Calculated properties

According to MACE-MPA-0 (machine-learned potential), a CaTl3(111) slab [Pm-3m] (5.5 Å thick film) has a surface energy of 0.4 J/m^2.
According to DFT (PBEsol), Al8P5As3 [Cm] has an E_f of -0.5 eV atom⁻¹.
At the hybrid DFT (HSE06) level, a S_{Hg}[0] center (site 2 of 2) in CdHg3S2Te2 [Amm2] (32 atoms per supercell) shows a calculated widest DOS gap near the Fermi level EF of 0.686 eV and a calculated E_gap (HOMO-LUMO) of 0.686 eV.
At the DFT (LDA) level, an Al_{Zn} center in Cu4Zn3 [R-3] (with 16.7% aluminum) shows a mean density of states in a window of roughly ±0.4 eV centred on EF of 0.240 states/eV per atom.
At the MACE-MPA-0 (machine-learned potential) level, Ti2NiP [P21/m] shows an E_f of -0.9 eV atom⁻¹.
At the hybrid DFT (HSE06) level, a neutral H interstitial in InGa4Al3P8 [P-4m2] (32-atom cell) shows a calculated widest DOS gap near the Fermi level EF of 0.939 eV and a calculated E_gap (HOMO-LUMO) of 0.000 eV.
According to DFT (LDA), Y2Fe2In [P2/m] has a mean density of states in a window of roughly ±0.4 eV centred on EF of 0.940 states/eV per atom.
At the MACE-MPA-0 (machine-learned potential) level, the (100) surface of HfCo2Ga5 [I4/mmm] (9.8 Å film) shows a surface energy of 1.4 J/m^2.
At the DFT (PBEsol) level, a Sc4FeRh3(100) slab [I4/mmm] (11.2 Å thick film) shows a vacuum work function of 4.1 eV.
According to DFT (r2SCAN), Ti3Pb [Cmcm] has a mean density of states in a window of roughly ±0.4 eV centred on EF of 1.127 states/eV per atom.
At the rVV10 level, a 2D slab of WTe2 [P-6m2] (2-layer-thick film) shows an electron affinity χ of 3.8 eV.
At the WC level, LaCo [R-3m] shows a mean density of states in a window of roughly ±0.4 eV centred on EF of 1.556 states/eV per atom.
According to DFT (r2SCAN), Mn2Ni3Cu [P4/mmm] has a unit-cell parameter a of 2.910 Å, a unit-cell parameter c of 8.383 Å, a density ρ of 8.175 g/cm3, a mean NN distance of 2.475 Å and an average distance from Ni to its 14 nearest neighbors of 2.652 Å.
According to DFT (LDA), a half-Heusler ZrPdGe(110) slab (10.8 Å thick film) (remark: doubtful: it includes the strain energy of another functional's geometry) has a surface energy of 2.2 J/m^2.
According to PET-OMat-S (machine-learned potential), an In2V2O7(110) slab [C2/m] (10.3 Å thick film) has a surface energy of 1.0 J/m^2.
According to DFT (r2SCAN), a Cr3Co(001) slab [Cmcm] (4.0 Å thick film) (remark: doubtful: it includes the strain energy of another functional's geometry) has a surface energy of 2.8 J/m^2.